Simulation summary

## AlIn$_{3}$P$_{4}$ (No. 8), uniaxial [001] strain of -2.4%
DFT-PBE results
strain energy E$_{s}$: 4.353 meV per atom
uniaxial stress (+ tensile, − compressive): -2.210 GPa

## ZnB2CSi (Pmn21, No. 31), [100] axis strained uniaxially by -1.2%
CHGNet 0.3.0 (machine-learned potential) results
strain energy E$_{s}$: 1.051 meV per atom
uniaxial stress (+ tensile, − compressive): -1.929 GPa

## fluorite CdF2 (Fm-3m), +0.8% biaxial strain in the (111) plane
PBE+D3 results
strain energy E$_{s}$: 0.555 meV per atom
avg. in-plane stress (+ = tension): 0.805 GPa

## SnSi$_{7}$Ge$_{8}$ (No. 6), (100) biaxial strain, ε = +2%
PET-OMat-S (machine-learned potential) results
strain energy E$_{s}$: 7.465 meV per atom
avg. in-plane stress (+ = tension): 2.592 GPa

## HgS (No. 186), (0001) biaxial strain, ε = +1.5%
WC results
strain energy E$_{s}$: 3.152 meV per atom
avg. in-plane stress (+ = tension): 1.269 GPa

## M'-type TaYO$_{4}$, (001) biaxial strain, ε = +2.4%
PET-MAD-S 1.6 (machine-learned potential) results
strain energy E$_{s}$: 10.96 meV per atom
avg. in-plane stress (+ = tension): 5.686 GPa

## MoW$_{2}$O$_{9}$ (No. 65), uniaxial [010] strain of -2%
DFT-PBE results
strain energy E$_{s}$: 6.633 meV per atom
uniaxial stress (+ tensile, − compressive): -6.964 GPa

## In2GaAlO6 (indium gallium aluminum oxide) (#146), strained +2.25% in shear between [1-100] and [0001]
DFT-PBE results
strain energy E$_{s}$: 1.178 meV per atom
shear stress component: 1.520 GPa

## HfTe$_{5}$, ultrathin sheet, under an in-plane biaxial strain of -1.5%
DFT-r2SCAN results
remark: doubtful
strain energy E$_{s}$: 4.720 meV per atom

## Sn$_{3}$GeS$_{8}$, ultrathin sheet, +3% uniaxial strain along the shortest lattice vector, other dimensions fixed
PET-OMat-S (machine-learned potential) results
strain energy E$_{s}$: 6.872 meV per atom
σ$_{2D}$ (uniaxial, tensile positive): 1.844 N/m

## SiGe (Cc), -1% biaxial strain in the (010) plane
DFT-PBEsol results
strain energy E$_{s}$: 2.433 meV per atom
avg. in-plane stress (+ = tension): -1.838 GPa

## CuPt-type GaInP$_{2}$, uniaxial [0001] strain of +1%
GFN1-xTB (tight binding) results
strain energy E$_{s}$: 0.844 meV per atom
uniaxial stress (+ tensile, − compressive): 1.126 GPa

## AlInSb$_{2}$ (No. 160), (0001) biaxial strain, ε = +1.5%
MACE-MPA-0 (machine-learned potential) results
strain energy E$_{s}$: 4.064 meV per atom
avg. in-plane stress (+ = tension): 1.290 GPa

## AlGa$_{3}$As$_{4}$ (No. 8), (010) biaxial strain, ε = -3%
DFT (LDA) results
remark: doubtful
strain energy E$_{s}$: 20.03 meV per atom

## Sn$_{3}$Ge$_{3}$N$_{8}$ (No. 6), ε$_{biax}$ = -3% in the (001) plane, all other strains zero
PET-OMat-S+D3(BJ) (machine-learned potential) results
strain energy E$_{s}$: 21.73 meV per atom
avg. in-plane stress (+ = tension): -9.161 GPa

## α-Fe, uniaxial [001] strain of +2.4%
PET-OMat-S (machine-learned potential) results
strain energy E$_{s}$: 2.847 meV per atom
uniaxial stress (+ tensile, − compressive): 3.282 GPa